- ferroelectric orthorhombic hafnium dioxide, Mg atom occupying a Hf lattice site, charge -1, spin 1/2, about C1 symmetry, nucleus: O with 3 Hf at 2.05 to 2.14 Å, 2.83 Å from the atom with the most spin: r2SCAN on HSE06 geometries (remark: this charge is never the stable one; the electron may be partly the host's own) quadrupole coupling eQVzz/h of ¹⁷O -1.19 MHz, net spin on the atom (in its Voronoi cell) 0.019 electrons
- monoclinic zirconium oxide (P21/c), complex formed by a Nb atom occupying a Zr lattice site and a Si atom occupying a Zr lattice site, charge 0, spin 1/2, about C1 symmetry, nucleus: O with 1 Si at 1.68 Å, 2 Zr at 2.36 to 2.82 Å and 1 Nb at 2.51 Å, 2.51 Å from the atom with the most spin: r2SCAN on HSE06 geometries quadrupole coupling eQVzz/h of ¹⁷O -5.05 MHz, net spin on the atom (in its Voronoi cell) 0.014 electrons